We ran PBEsol on CaCu2Si2 (I4/mmm, No. 139) (remark: not checked against measurements) and found that its EPC constant λ is 0.261, its electron–phonon transport coupling parameter λtr for current along a is 0.267, its λtr,c is 0.274 and its logarithmic mean phonon energy, ω_log is 21.9 meV.
We ran HSE06 + Boltzmann transport with a constant mean free path on LiBi (P4/mmm) (r2SCAN structure) (remark: the same calculation in r2SCAN missed its lab check; a component's sign depends on the scattering that is assumed; so anisotropic that a polycrystal's value can lie far from the mean) and found that its ordinary Hall effect (OHE) coefficient in a weak a-axis magnetic field at 295 K (negative for electrons) is 1.48 ×10⁻¹⁰ m³/C, its low-field ordinary Hall coeff. (295 K, B ∥ c, n-type negative) is -0.387 ×10⁻¹⁰ m³/C and its 295 K ordinary Hall coeff. (low field, avg. over directions, − for electrons, + for holes) is 0.854 ×10⁻¹⁰ m³/C.
We ran ωB97M-V/C-PCM//B3LYP-D4 on the aqueous cleavage of the Si-O bond of Si(OH)F2-OSiH3 (a cluster model of SiO2) by HF2⁻ (2 further explicit waters, etchant at 1 mol/L, associative path) (remark: this method missed its lab check) and found that its Gibbs free energy barrier at 25 °C (largest rise from the reactants or any preceding minimum) is 43.9 kJ/mol and its log10 of the Eyring rate constant per bond (s⁻¹) at 25 °C and 1 M etchant is 5.1.
When a surface Ru atom (bonded to H and 9 Ru, and to Cl of the adsorbate; 0.1 Å above the adsorbate-free surface's top heavy atom) beside the adsorbed product of the step SiH2Cl* → SiH2* + Cl* (earlier: SiH2Cl2 dissociates at its bond to Cl) on clean Ru(0001) surface (surface coverage 0.99 nm⁻²) is calculated with r2SCAN+rVV10 (remark: two H had left the Si atom beforehand, which the equation doesn't show; the product may have lower forms), the length of the Ru–H bond is 1.89 Å, the min. Ru-Ru bond distance is 2.61 Å, the largest bonded Ru–Ru distance is 2.77 Å and the length of the Ru-Cl bond to the adsorbed species is 2.52 Å.
We ran r2SCAN on HSE06 geometries on Cl at a substitutional site in carbon (Fd-3m, No. 227) (charge 0, spin 3/2, about C2v symmetry, nucleus: C with 4 C at 1.52 to 1.55 Å, 4.58 Å from the atom with the most spin, mean of 2 alike) (remark: the ground state is unsure) and found that its net spin within the atom's Voronoi cell is 0.026 electrons.
We ran ωB97M-V//ωB97X-D3(BJ) on the ionizing collision of an electron with a free MgClBr molecule producing MgBr + Cl⁺ + 2e (remark: not checked against measurements) and found that its thermochemical threshold at 0 K is 17.76 eV.
We ran r2SCAN+rVV10 on the etch step (*N)2SiF2 + HF(g) → (*N)SiF3 + *NH (HF breaking the Si-N back bond; once the site has reacted with 1 HF; the site also has a dative bond to *NH2) on β-Si3N4(0001) with 6.0 F and 6.0 NH per nm² (1.50 nm² cell) (remark: not checked against measurements; a lower adsorbed state, with the proton already passed, may exist) and found that its reactant adsorption energy (negative if bound) is -0.45 eV.
We ran r2SCAN+rVV10 on rock salt GaN with Mg on 16.7% of the cation sites and Si on 16.7% of the cation sites (stress-free, one quasi-random Ga32Mg8Si8N48 cell) and found that its Bader charge of Ga (average) is 1.75 e, its Bader charge of Si (average) is 3.11 e, its Bader charge of Mg (average) is 1.72 e and its Bader charge of N (average) is -1.97 e.
We ran r2SCAN+rVV10 on Hf(NMe2)4 adsorbed on hydroxylated bixbyite In2O3(111), with 3.4 bridging OH per nm² (coverage 0.56 per nm², intact) (remark: at best metastable, as a reacted form is lower in r2SCAN+rVV10; a bond of the surface opens) and found that its adsorbate net charge from Bader analysis is 0.16 e and its vacuum level shift ΔE_vac due to adsorption is 0.20 eV.
We ran PBEsol ΔSCF on r2SCAN+rVV10 geometries on an Al atom (bonded to 4 Ta of the surface) of reacted AlCl3 (split into Al (on Ta) and 3 × Cl (on Ta)) on clean Ta(110) surface (surface coverage 0.81 nm⁻²) (remark: its lab check passed, but had no case like this; its calibration, in a metal, may not carry over; other products may be lower) and found that its Al 2p3/2 XPS peak position on a Fermi-referenced binding-energy scale calibrated with one measured line is 71.93 eV.
We ran TASK on r2SCAN geometries on the twin lamella three spacings thick on (111) in boron monophosphide (F-43m, No. 216) (both boundaries taken together, periodic images 55 Å apart) (remark: not checked against measurements; a shift away from the gap comes only from the repetition) and found that its calculated bandgap narrowing is 0.003 eV, its ΔE_VBM (E_VBM minus that of the perfect crystal) is 0.043 eV and its conduction band offset relative to the perfect crystal (positive upward) is 0.040 eV.
When C on the O site in rhombohedral lithium metaniobate (R3c, No. 161) is calculated with r2SCAN with HSE06 band edges, the E_ZPL (hole capture, initial charge -2) is 3.07 eV, the relaxation energy E_rel (hole capture, initial charge -2) is 0.96 eV, the ⟨ħω⟩ (h⁺ capture, initial q = -2) is 72 meV, the lower-bound estimate of the Huang–Rhys parameter S for hole trapping in charge state -2 is 13.5, the classical hole capture barrier (q = -2) is 1.15 eV and the emission linewidth at room temperature for hole capture by the -2 charge state is 0.66 eV.